Simulation summary

compound & case & functional & remark & result \\
\hline
aqueous cleavage of the Si-O bond of SiF3-OAs(OH)2 (a cluster model of arsenic-doped oxide) by water & microsolvated by 3 additional waters, in pure water, associative channel & ωB97M-V/C-PCM//B3LYP-D4 & this method missed its lab check; in ωB97M-V/SMD it lies below a neighboring minimum, so is no barrier from that side & G(TS2) − G(separated reactants) for H transfer at 25 °C 10.3 kJ mol⁻¹; free energy of the H-transfer transition state TS3 relative to the isolated reactants at 25 °C 26.0 kJ mol⁻¹ \\
the aqueous oxidation of the Si-H bond of SiHF2-H by HO2⁻ & 3 further explicit waters, etchant at 1 mol/L, multistep oxidation & ωB97M-V/C-PCM//B3LYP-D4 & this method missed its lab check; in ωB97M-V/SMD it lies below a neighboring minimum, so is no barrier from that side & relative Gibbs energy of TS2 (2 H transfers, 25 °C, separated reactants = 0) 0.1 kJ mol⁻¹ \\
Si–N scission by HF$_{2}$⁻(aq) in SiH$_{3}$-NHSiH$_{3}$ (H-rich nitride/polysilazane cluster model) & 3 added explicit waters, c(etchant) = 1 mol/L, along the associative path & ωB97M-V/C-PCM//B3LYP-D4 & this method missed its lab check; no saddle was found, so a constrained structure stands in for it & ΔG‡(TS2) with respect to the separated reactants for Si–N bond scission at 25 °C 16.7 kJ mol⁻¹ \\
the aqueous cleavage of the Si-Cl bond of Si(OSiH3)2(OH)-Cl (a cluster model of SiO2 with leftover Cl) by HF & 3 further explicit waters, etchant at 1 mol/L, associative path & ωB97M-V/C-PCM//B3LYP-D4 & this method missed its lab check; in ωB97M-V/SMD it lies below a neighboring minimum, so is no barrier from that side & ΔG‡(TS2) with respect to the separated reactants for Si–Cl bond scission at 25 °C 27.4 kJ mol⁻¹ \\
aqueous-phase scission of the silicon–tin bond in SiH$_{3}$-SnH$_{3}$ (a molecular model for SiGeSn) by the F⁻ ion & 3 added explicit waters, c(etchant) = 1 mol/L, along the associative path & ωB97M-V/C-PCM//B3LYP-D4 & this method missed its lab check; no saddle was found, so a constrained structure stands in for it & ΔG‡(TS2) with respect to the separated reactants for Si–Sn bond scission at 25 °C 25.9 kJ mol⁻¹; Gibbs free energy of TS3 (Si-O bond formation) relative to the separated reactants at 25 °C 18.4 kJ mol⁻¹ \\
aqueous cleavage of the Ge-O bond of Ge(OH)3-OH by H2O2 (keeping its O-O bond) & 3 added explicit waters, c(etchant) = 1 mol/L, along the associative path & PBE0-D3(BJ)/SMD//B3LYP-D4 & this method missed its lab check; in ωB97M-V/SMD it lies below a neighboring minimum, so is no barrier from that side & G(TS2) − G(separated reactants) for H transfer at 25 °C 43.7 kJ mol⁻¹ \\
aqueous V-O scission with H$_{2}$O$_{2}$ as the etching species (no O-O cleavage, VO(OH)$_{2}$-OVO(OH)$_{2}$ cluster for V$_{2}$O$_{5}$) & 3 additional explicit waters, etchant concentration 1 mol/L, via initial coordination of the entering group to the metal & LC-ωPBE-D3(BJ)/SMD//B3LYP-D4 & this method missed its lab check; in ωB97M-V/SMD it lies below a neighboring minimum, so is no barrier from that side; includes the metal's uptake of water; the metal may hold too few waters; forms with a further bridge, which can be much lower, were left out & G(TS2) − G(separated reactants) for H transfer at 25 °C 35.5 kJ mol⁻¹ \\
aqueous cleavage of the Si-N bond of SiF3-N(SiH3)2 (a cluster model of silicon nitride) by water (helped by NH4⁺) & 3 added explicit waters, c(etchant) = 1 mol/L, along the associative path & r2SCAN-D4/SMD//B3LYP-D4 & this method missed its lab check; in ωB97M-V/SMD it lies below a neighboring minimum, so is no barrier from that side & G(TS2) − G(separated reactants) for H transfer at 25 °C 4.9 kJ mol⁻¹ \\
Si–Si bond scission by OH⁻ in water for the silicon model cluster Si(OH)$_{3}$–SiH$_{3}$ & no further explicit waters, etchant at 1 mol/L, associative path & r2SCAN-D4/SMD//B3LYP-D4 & this method missed its lab check; in ωB97M-V/SMD it lies below a neighboring minimum, so is no barrier from that side; with so few waters the separated reactants lie too high, so the etchant seems too reactive & free energy of the second transition state (Si–Si bond breaking) with respect to the isolated reactants at 25 °C -43.9 kJ mol⁻¹ \\
aqueous cleavage of the Si-O bond of Si(OH)2-O in the ring Si(OH)2O(Si(OH)2O)3 (a cluster model of SiO2) by HF with H3O⁺ & associative route in 1 M pre-associated etchant with 3 extra explicit solvent waters & ωB97M-V/C-PCM//B3LYP-D4 & this method missed its lab check; in ωB97M-V/SMD it lies below a neighboring minimum, so is no barrier from that side & G(TS2) − G(separated reactants) for H transfer at 25 °C 27.7 kJ mol⁻¹; G(TS4) − G(separated reactants) for Si-O cleavage at 25 °C 27.2 kJ mol⁻¹ \\
the aqueous cleavage of the B-O bond of B(OH)2-OSi(OH)3 (a cluster model of borosilicate glass) by acid hydrolysis with H3O⁺ & 1 further explicit water, etchant at 1 mol/L, associative path & ωB97M-V/SMD//B3LYP-D4 & this method missed its lab check; in ωB97M-V/SMD it lies below a neighboring minimum, so is no barrier from that side; with so few waters the separated reactants lie too high, so the etchant seems too reactive & G(TS2) − G(separated reactants) for H transfer at 25 °C 68.3 kJ mol⁻¹ \\
cleavage of the Y–O bond by H$_{3}$PO$_{4}$ in water for the Y(OH)$_{2}$(H$_{2}$O)-OY(OH)$_{2}$(H$_{2}$O) cluster model of Y$_{2}$O$_{3}$ & 3 additional explicit waters, etchant concentration 1 mol/L, via initial coordination of the entering group to the metal & ωB97M-V/C-PCM//B3LYP-D4 & this method missed its lab check; in ωB97M-V/SMD it lies below a neighboring minimum, so is no barrier from that side; includes the metal's uptake of water; the metal may hold too few waters; forms with a further bridge, which can be much lower, were left out & G(TS2) − G(separated reactants) for H transfer at 25 °C -165.5 kJ mol⁻¹ \\